Simulation summary

formula	system	theory	remark	electrons lost by Ag at the lowest-barrier hop's transition state (Bader analysis) [e]	volume assigned to silver by Bader partitioning at the transition state of the lowest-activation-energy hop [Å^3]	local magnetic moment of Ag at the transition state of the lowest-barrier jump [Bohr magnetons]	d$_{min}$(Ag–X), X = any atom, at the lowest-energy-barrier saddle point [Å]
an extra Ag atom in amorphous TiB2	relaxed from the largest voids, mean over sites	r²SCAN	a learned potential made the glass	-0.39	16.8	0	2.10